C1 Cd1 Mg1 Ti2 (space group P3m1) was studied in GGA-PBEsol, where its volume equals 15.9 Å³ per atom.
Ag1 P1 S3 (space group C2/m) was studied in HSE06+D3, where its net moment equals 0.00 μB per atom.
Within r2SCAN, for the best-conducting or the mean polarisation, Cd3 Hg2 Mg1 Zn2 (space group Amm2) (wavelength: 450, thickness: 10) is found to have an energy of the lowest plasmon for the best-conducting or the mean polarisation of 8.50 eV.
Within Boltzmann equation in PET-MAD, on a structure that the potential relaxed and DFT didn't, Bi1 O4 P1 (space group P21/c) (temperature: 300) is found to have a share of the lattice thermal conductivity that is tunnelling between modes at 300 K by the Boltzmann equation in a learned potential of 36 %, a share of the heat-carrying phonons' scattering that is by four-phonon collisions at 300 K by the Boltzmann equation in a learned potential of 11 % and a free path beyond which half of the heat is carried at 300 K by the Boltzmann equation in a learned potential of 1.8 nm.
Rb2Ag3BH4 (space group P3) was studied in r2SCAN+rVV10, where its density equals 4.17 g/cm³, its energy above competing phases equals 61 meV/atom, its cohesive energy equals 2.90 eV/atom and its states at Fermi level equals 0.15 per eV per atom.
Within HSE06 hybrid DFT, TlSbSe2 (space group P63mc) is found to have a calculated band gap of 0.26 eV. In the lab, TlSbSe2 (monoclinic, P21) shows a band gap of 0.82 eV (single crystal).
Within r2SCAN meta-GGA, Li3 Mg4 O8 Ta1 (space group Cm) is found to have a volume of 9.2 Å³ per atom.
Cu1 K1 Mn1 S2 (space group I-4m2) was studied in r2SCAN meta-GGA, where its holes' distance to the next band at their edge equals 0.20 eV, its electrons' least distance to the next band, among the states near their edge equals 0.15 eV and its holes' least distance to the next band, among the states near their edge equals 0.07 eV.
As1 In3 Se3 (space group Pmm2) was studied in r2SCANh, where its net moment equals 0.00 μB per atom.
Within r2SCAN+D3, rhombohedral Bi2Te3 is found to have a calculated least direct gap of 0.72 eV. Experimentally, it has a smallest direct gap of 0.18 eV.
Li3 Pd2 Pt1 (space group R-3c) was studied in r2SCAN meta-GGA, where its calculated band gap equals 0.00 eV.
Within PBEsol with Hubbard-I f levels, Ag4 Yb1 (space group I4/m) is found to have a calculated gap in the Hubbard-I limit, where it is zero or a 4f level sets it of 0.0 eV.